Simulation summary

| Crystal | Symmetry | System | Functional | Remark | Result | experiment |
|---|---|---|---|---|---|---|
| Pt₆PdSn | P4/mmm | neutral Pt vacancy (V_{Pt}) (next to 4 Pd and 8 Pt), 32-atom cell | r2SCAN meta-GGA | - | mean outward shift of the defect site's first shell of neighbours -0.046 Å; largest shift of a host atom 0.094 Å | - |
| Mg₂Sc₆C | Fm3̄m | neutral N interstitial (Nᵢ), 36-atom cell, from the pure elements | AM05 | doubtful: it includes the strain energy of another functional's geometry | defect formation energy -4.0 eV | - |
| AuCu₅Sn₃Bi₃ | P3m1 | - | HSEsol | - | density of states within about 0.4 eV of the Fermi level 0.339 states/eV per atom | - |
| Cs₅AuAs₂ | R3̄m | - | DFT (PBEsol) | - | hole mass (harmonic mean over directions) 0.631 m_e; shear modulus (Hill average) 6.72 GPa; Young's modulus (Hill average) 17.81 GPa; elastic constant C11 30.05 GPa; elastic constant C12 14.93 GPa | - |
| In3SbSe2 | I4/mmm | - | r2SCAN meta-GGA | - | lattice constant a 4.221 Å; lattice constant c 17.63 Å | - |
| HfWTi₂O₈ | Cmmm | (010) facet, 10.0 Å film | DFT (PBEsol) | - | surface energy 0.7 J/m2 | - |
| ZrTaSe4 | P-3m1 | Bi substituting for Se (next to 3 Ta), 1 in 16 | r2SCAN+SOC | - | density of states within about 0.4 eV of the Fermi level 0.361 states/eV per atom | - |
| Ag₈Al | I4/mmm | (100) facet, 4.3 Å film | EAM (force field) | - | surface energy 1.1 J/m2 | - |
| HfMoPt₄Si₆ | Pm | neutral Si vacancy (V_{Si}) (next to 2 Hf, 4 Pt and 2 Si), 24-atom cell, from the pure elements | DFT-LDA | doubtful: it includes the strain energy of another functional's geometry | defect formation energy 2.7 eV | - |
| ordered HfS₀.₅Se₁.₅ | P2₁/m | 2D sheet, 2 layers | DFT-LDA | - | hole mass (harmonic mean over directions) 0.180 m_e | - |
| Ba2Sr3Au2O8 | Fmm2 | - | HSE06 hybrid DFT | - | energy of mixing from Ba5Au2O8 and Sr5Au2O8 in the I4/mmm structure -2.232 meV/atom | - |
| BaCaLa2Rh | P2/m | Cd substituting for Ca, 1 in 6 | r2SCAN+D3(BJ)-ATM | - | substitution energy -0.2 eV | - |
| RbC2N2I3 | Pmmn | neutral N vacancy, 32-atom cell | DFT-LDA | doubtful: differences from other cells or methods may come from unequal k-meshes, smearings or other settings | largest spin moment on one atom 0.540 μB | - |
| CdHg4Se5 | I-4 | - | r2SCAN meta-GGA | - | volume 30 Å³/atom | - |
| Hf₂ZrS₂Se₄ | - | neutral S-on-Se antisite (S_{Se}) (next to 2 Hf and 1 Zr) in a sheet, 27-atom cell | TASK | - | ionization energy 6.3 eV | - |
| LaZn₄ | Cmcm | neutral Zn vacancy (V_{Zn}) (site 3 of 3), 30-atom cell | HSE06 hybrid DFT | - | density of states within about 0.4 eV of the Fermi level 0.509 states/eV per atom | - |
| ordered GaP₀.₆As₀.₄ | Imm2 | (010) facet, 9.8 Å film | HSE06 hybrid DFT | - | calculated smallest direct gap 2.283 eV | GaP0.6As0.4 (alloy, F-43m): smallest direct gap 2.16 eV (polycrystal, 1e+17 carriers per cm³, 300 K, electroreflectance) |
| orthorhombic GdCrO₃ | - | (001) facet, 10.5 Å film | r2SCAN meta-GGA | not the ground state | largest spin moment on one atom 6.936 μB | - |
| Hf₂N₂Se | Immm | - | r2SCAN+D3(BJ) | doubtful: it includes the strain energy of another functional's geometry | energy of formation -1.9 eV/atom | - |
| Rh₃CuGa₄ | I4/mmm | (100) facet, 10.1 Å film | HSE06 hybrid DFT | - | work function 4.8 eV | - |
| Li₂ZnGeO₄ | Pmn2₁ | neutral Ge vacancy (V_{Ge}), 32-atom cell, from the pure elements | DFT (PBEsol) | - | defect formation energy 11.9 eV | - |
| Sc₆Te₅BrS₆ | C2/m | close pair | HSE06 hybrid DFT | - | density of states within about 0.4 eV of the Fermi level 0.176 states/eV per atom | - |
| YNiGe2 | Cmcm | (100) surface, 6.1 Å film | DFT (PBEsol) | - | density of states within about 0.2 eV of the Fermi level 0.917 states/eV per atom | - |
| SrAgO₂ | C2/m | - | DFT-LDA | - | calculated band gap 0.7 eV | - |
| Mo₂VSnS₈ | Imm2 | - | HSE06+D3(BJ) | - | calculated band gap 0.0 eV | - |
| Y₂FeAl₆ | Fm3̄m | - | WC | doubtful | net moment 0.1 μB/atom | - |
| Zr₃SnO₈ | Immm | - | vdW-DF-C09 | doubtful: it includes the strain energy of another functional's geometry | energy of mixing from SnO2 and ZrO2 in the P42/mnm structure 19.12 meV/atom | - |
| La₃Y₅S₈ | R3̄m | P substitutional on S (P_{S}) (next to 2 La and 4 Y), 1 in 16 | DFT-LDA | doubtful: it includes the strain energy of another functional's geometry | substitution energy 1.0 eV | - |
| Cs2GeBr6 | Fm-3m | - | r2SCAN meta-GGA | - | mean electron mass 0.44 m_e | - |
| La₃CoAl₃Sn₂ | P31m | neutral Al vacancy (V_{Al}), 27-atom cell, from the pure elements | DFT-LDA | doubtful: it includes the strain energy of another functional's geometry | defect formation energy 1.5 eV | - |
| ordered Sr₁.₅Ca₂.₅NiS₆ | R32 | - | DFT (PBEsol) | - | mean electron mass 0.52 m_e | - |
| Fe₃Ni₄ | Immm | (010) facet, 8.8 Å film | r2SCAN meta-GGA | - | net moment 1.7 μB/atom | - |